Simulation summary

Task: estimate the DFT (PBE) result for Mg₃Sc [I4̄3m].
Answer: net magnetization 0.00 μB per atom

Q: What does LDA give for TiC on 1.8 nm HfO2 and 0.74 nm SiO2, oxygen plane with 3 N?
A: The V_th is -0.148 V, the number of channel carriers per unit area is 13.2 10¹²/cm², the gate effective work function is 4.06 eV and the W_sep is 7.62 J/m2.